Computed values

formula & space group & functional & bulk modulus K [GPa] \\
\hline
Al$_3$Co$_2$Cu & I4/mmm & PET-OMat-S (machine-learned potential) & 152 \\
Ga$_4$Sb$_3$N & Pm$\bar{3}$m & DFT (PBEsol) & 73 \\